## MgIrZn2 [I-4m2]
PET-MAD-S 1.6 (machine-learned potential) results
shear modulus (Hill average): 58.29 GPa
Young's modulus (Hill average): 151.2 GPa
elastic constant C11: 166.4 GPa
elastic constant C12: 111.2 GPa
elastic constant C13: 97.16 GPa
elastic constant C33: 174.4 GPa

## cubic TiAl12 [Im-3]
PET-OMat-S (machine-learned potential) results
shear modulus (Hill average): 31.43 GPa
Young's modulus (Hill average): 82.90 GPa
elastic constant C11: 125.1 GPa
elastic constant C12: 51.90 GPa
elastic constant C44: 28.40 GPa
Poisson's ratio (Hill average): 0.319